{"formula": "junction between BaTiO₃ and SrHf₀.₂₅Sn₀.₇₅O₃ grown on BaTiO₃(001)", "xc": "a dielectric-dependent hybrid + SOC", "remark": "this method failed a lab check: barrier for electrons", "electron barrier from the first layer into the second layer [eV]": 1.372}
{"formula": "Pnnm OsP2(001) on I41/amd TiO2(101)", "xc": "r²SCAN+rVV10", "interfacial work of separation [J m-2]": 1.12, "minimum interfacial distance [Å]": 1.66, "interfacial dipole shift [eV]": -0.02}
{"formula": "junction between GaP and Al₀.₃₇₅Ga₀.₆₂₅As₀.₀₆₂₅P₀.₉₃₇₅ grown on GaP(001)", "xc": "HSE06 + SOC", "electron barrier from the first layer into the second layer [eV]": -0.223, "hole barrier from the first layer into the second layer [eV]": 0.151, "theoretical band gap E_g of the first layer [eV]": 2.218, "theoretical band gap E_g of the second layer [eV]": 2.146}
{"formula": "Pm-3m ScRh3(100) on F-43m TiPtGe(100)", "xc": "r²SCAN+rVV10", "minimum interfacial distance [Å]": 2.46, "interfacial dipole shift [eV]": 0.38}